Computed values

## In3Ga (space group Pm-3m)
HSE06 results
theoretical energy band gap: 0.0 eV

## PbFCl-type CeOCl (space group P4/nmm), (100) surface, 4.0 Å film
r2SCAN results
largest local spin magnetic moment μ_spin: 0.974 Bohr magnetons

## MgLaCuGa (space group F-43m), neutral gallium monovacancy (VGa), 32-atom cell, from the pure elements
HSE06 results
remark: doubtful: it includes the strain energy of another functional's geometry
E_form: 1.2 eV

## Fe5Ni6Ge (001) surface (space group Immm), 5.2 Å film
HSE06 results
remark: doubtful
DOS spin polarization near E_F: 20.52 %

## Mg5ZnO6 (space group Pmmm), nitrogen replacing oxygen (NO) (site 3 of 4), 1 in 24
DD-RSH-CAM results
theoretical HOMO-LUMO gap: 3.723 eV
net spin magnetic moment per cell: 1 Bohr magnetons
largest local spin magnetic moment μ_spin: 0.480 Bohr magnetons

## Sr2PtNSb (space group P4/mmm), neutral nitrogen monovacancy (VN), 30-atom cell
BEEF-vdW results
electronic density of states near the Fermi level (within about 0.4 eV): 0.402 states/eV per atom

## Sc6Rh5Ge (space group Immm)
r2SCAN results
electronic density of states near the Fermi level (within about 0.4 eV): 0.450 states/eV per atom

## iron(II) pyrophosphate (space group C2/m), silicon replacing phosphorus (SiP), 1 in 6
HSE06 results
remark: doubtful: the cells may differ in a second way, such as a distortion that only some of them made, so their differences needn't come from the stated change
theoretical widest band gap in the vicinity of the Fermi level: 2.261 eV
theoretical HOMO-LUMO gap: 0.159 eV

## Ge5Si3 (space group Amm2), neutral silicon-on-germanium antisite defect (SiGe) (site 3 of 4), 48-atom cell, Ge-rich
HSE06 results
remark: doubtful: it includes the strain energy of another functional's geometry
E_form: 0.0 eV

## chromium disulfide (space group R3m), chlorine replacing sulfur (ClS) (site 1 of 2), 1 in 32
rVV10+U results
net spin magnetic moment per cell: 33 Bohr magnetons
largest local spin magnetic moment μ_spin: 2.864 Bohr magnetons

## BaMgAg (space group P4/nmm), (100) surface, 4.7 Å film
SevenNet-l3i5 (machine-learned potential) results
specific surface energy: 0.3 J m⁻²

## Sr2Pd4P3 (100) surface (space group I-4m2), 6.3 Å film
HISS results
theoretical energy band gap: 0.0 eV

## BaAuGa (space group P213)
r²SCAN+SOC results
electronic density of states near the Fermi level (within about 0.4 eV): 0.370 states/eV per atom

## BaMg2AgSi (space group I4mm), (100) surface, 4.5 Å film
r2SCAN results
average nearest-neighbor distance: 2.746 angstrom
extent of the slab's atomic coordinates along the surface normal: 3.507 angstrom
shortest interatomic distance: 2.579 angstrom

## Sb6TeSe3 (space group Pm)
SG4 results
electronic density of states near the Fermi level (within about 0.4 eV): 0.468 states/eV per atom
mixing energy relative to Sb3Te2 and Sb3Se2 in the R-3m structure: 4.030 meV per atom

## PdCuGa (100) surface (space group I4mm), 7.7 Å film
BEEF-vdW results
remark: doubtful: it includes the strain energy of another functional's geometry
specific surface energy: 1.2 J m⁻²

## SrIr2Si2 (100) surface (space group P4/nmm), 4.1 Å film
SCAN+rVV10 results
remark: doubtful
electronic density of states near the Fermi level (within about 0.2 eV): 0.346 states/eV per atom

## CaIn2Ir4Sn4 (001) surface (space group I-42m), 9.6 Å film
HSE06 results
remark: doubtful: it includes the strain energy of another functional's geometry
specific surface energy: 1.7 J m⁻²

## Sn8Ge2S9Se (space group P1), neutral tin monovacancy (VSn) (site 5 of 8), 40-atom cell
HSE06 results
theoretical HOMO-LUMO gap: 0.000 eV

## CaMgLa2 (110) surface (space group P4/mmm), 8.5 Å film
HSE06 results
remark: doubtful: it includes the strain energy of another functional's geometry
specific surface energy: 0.7 J m⁻²

## Pt2SnBi (11-20) surface (space group P-6m2), 4.2 Å film
PBEsol results
remark: doubtful
electronic density of states near the Fermi level (within about 0.2 eV): 0.307 states/eV per atom

## alpha-gallium(III) oxide (space group R-3c), hafnium replacing gallium (HfGa), 25% Hf
PBEsol results
remark: doubtful
net spin magnetic moment per cell: 0.274 Bohr magnetons
largest local spin magnetic moment μ_spin: 0.063 Bohr magnetons

## Ag5BiTe6 (space group C2/m), neutral tellurium monovacancy (VTe) (site 2 of 2), 36-atom cell, from the pure elements
r2SCAN results
remark: doubtful: the cells may differ in a second way, such as a distortion that only some of them made, so their differences needn't come from the stated change
E_form: 0.4 eV

## Mg2YPd (space group Cmcm), (001) surface, 8.2 Å film
HSE06 results
remark: doubtful: it includes the strain energy of another functional's geometry
specific surface energy: 1.0 J m⁻²

## strontium hexafluorogermanate (space group R-3), neutral strontium monovacancy (VSr), 32-atom cell
PBEsol results
net spin magnetic moment per cell: 2 Bohr magnetons
largest local spin magnetic moment μ_spin: 0.210 Bohr magnetons

## Rb4SeTe (space group R-3m)
HSE06 results
theoretical widest band gap in the vicinity of the Fermi level: 2.557 eV
theoretical HOMO-LUMO gap: 2.557 eV

## Ag3Al5 (space group Cm), (010) surface, 7.3 Å film
LDA results
remark: doubtful: it includes the strain energy of another functional's geometry
specific surface energy: 1.2 J m⁻²

## Y2IrNi3 (space group R-3m), gold replacing iridium (AuIr), 1 in 4
MS-PBEl results
remark: doubtful: it includes the strain energy of another functional's geometry
substitution energy E_sub: 0.0 eV

## K2NaNbSe4 (space group I-42m)
HSE06 results
theoretical energy band gap: 2.4 eV

## Li5Tl2 (space group R-3m), cadmium replacing thallium (CdTl), 1 in 8
r2SCAN results
substitution energy E_sub: 0.3 eV

## BaCaIr2N2 (space group P-4m2), neutral calcium-on-iridium antisite defect (CaIr), 24-atom cell, from the pure elements
HSE06 results
remark: doubtful: it includes the strain energy of another functional's geometry
E_form: 1.2 eV

## RuRh4Pt4, (100)-oriented film, about 8 Å thick (on the ordered crystal's own axes), with Pd for the outermost Pt
PBEsol results
electron work function: 4.7 eV